Within r²SCAN, orthorhombic YNiAlSi (Cmc21) is found to have a mean atomic volume of 16.8 Å^3/atom.
Within r²SCAN, Ti3Mo2S2 (Imm2) is found to have a mean atomic volume of 15.4 Å^3/atom.
SrCo2O3 (Cmc21) was studied in r2SCAN+U, where its crystal density equals 4.92 g/cc.
orthorhombic TaSn2 (Fddd) was studied in r²SCAN, where its enthalpy of formation equals 0.01 eV/atom.
Within r²SCAN, Mg7Au (Im-3m) is found to have an enthalpy of formation of -0.12 eV/atom.
Within r2SCAN+rVV10, orthorhombic Ta7Te4 (Amm2) is found to have a mean atomic volume of 24.1 Å^3/atom.
Within an optimally tuned hybrid with spin-orbit coupling, cubic ScInF6 (Fm-3m) is found to have a calculated bandgap energy of 11.81 eV.
trigonal Co7Pt (P-3m1) was studied in r²SCAN, where its net magnetic moment μ equals 1.64 Bohr magnetons per atom.
Within r2SCAN+rVV10, tetragonal CuCo2InTe4 (I-42m) is found to have a net magnetic moment μ of 0.00 Bohr magnetons per atom.
Within DD-r2SCANH with spin-orbit coupling, orthorhombic CsCuThSe3 (Cmcm) is found to have a calculated bandgap energy of 3.05 eV.
cubic Ni7O8 (Fm-3m) was studied in r2SCAN+U+rVV10, where its mean atomic volume equals 9.4 Å^3/atom.
Within r²SCAN, Li6YSb3 (Immm) is found to have a mean atomic volume of 21.1 Å^3/atom.
hexagonal CsMgI3 (P63/mmc) was studied in r2SCAN+rVV10, where its crystal density equals 4.46 g/cc, its decomposition energy ΔE_d (compound minus competing phases) equals -17 meV per atom and its cohesive energy (E_coh) equals 2.87 eV/atom.
tetragonal ErBi2O4Cl (P4/mmm) was studied in HSE06 (remark: 4f levels left out), where its calculated bandgap energy equals 2.41 eV.
monoclinic Ga2(HPO3)3 (Pm) was studied in PBE, where its net magnetic moment μ equals 0.00 Bohr magnetons per atom.
Within rev-vdW-DF2, RbKO (R-3m) is found to have a crystal density of 2.97 g/cc and a decomposition energy ΔE_d (compound minus competing phases) of 25 meV per atom.
orthorhombic LuBiCl6 (Amm2) was studied in r2SCAN+rVV10, where its net magnetic moment μ equals 0.00 Bohr magnetons per atom.
Within r²SCAN, LiTaN2 (P3m1) is found to have a net magnetic moment μ of 0.00 Bohr magnetons per atom.
triclinic Sr2Sb2O2S3 (P-1) was studied in DD-r2SCANH with spin-orbit coupling, where its energy by which the lowest direct gap exceeds the band gap with the DD-r2SCANH functional equals 0.21 eV.
Within r2SCANh, monoclinic Ba2(SeO3)(SeO4) (P21/m) is found to have an enthalpy of formation of -1.95 eV/atom.
hexagonal RbRa2SbBr2 (P63/mmc) was studied in r2SCAN+rVV10, where its mean atomic volume equals 44.6 Å^3/atom.
hexagonal BaPtS3 (P63/mmc) was studied in r2SCAN+rVV10, where its net magnetic moment μ equals 0.00 Bohr magnetons per atom.
orthorhombic Na2CuMgF7 (Imma) was studied in r²SCAN, where its net magnetic moment μ equals 0.00 Bohr magnetons per atom.
EuFeO2 (P4/mmm) was studied in r²SCAN, where its enthalpy of formation equals -2.28 eV/atom.
Y2TeI4 (P21/m) was studied in r2SCAN+D4, where its enthalpy of formation equals -1.59 eV/atom.
Within r²SCAN, triclinic Mg3Nb4O13 (P-1) (no spin) is found to have a mean atomic volume of 13.4 Å^3/atom.
monoclinic TaWSe4 (Pm) was studied in r2SCAN+rVV10, where its mean atomic volume equals 21.3 Å^3/atom.
Within r2SCAN+rVV10, rhombohedral LuBiO3 (R3c) is found to have an enthalpy of formation of -2.59 eV/atom.
tetragonal Pd2BeI (P4/nmm) was studied in r2SCAN+rVV10, where its mean atomic volume equals 18.7 Å^3/atom.
Within r2SCAN+U, trigonal Zn4FeScO7 (P3m1) is found to have an enthalpy of formation of -2.12 eV/atom.
tetragonal Ba3Mn2Ni4As6 (I4/mmm) was studied in r²SCAN, where its enthalpy of formation equals -0.82 eV/atom.
Within PBE, orthorhombic Na2SiO3 (Cmc21) is found to have a calculated smallest direct gap of 4.15 eV.